DFT results

[HSE06] ordered Ba1.5Sr0.5GeS4 [Pm]: theoretical energy band gap = 3.60 eV
[SCAN] ordered LiAlTe0.5Se1.5 [C2]: theoretical energy band gap = 3.11 eV
[HSE06] SrCO3 [R3m], -1.5% biaxial strain in the (11-20) plane: theoretical energy band gap = 6.33 eV
[B1WC] Mg2ZnCdTe4 [Pm], +1.2% biaxial strain in the (001) plane: theoretical energy band gap = 2.25 eV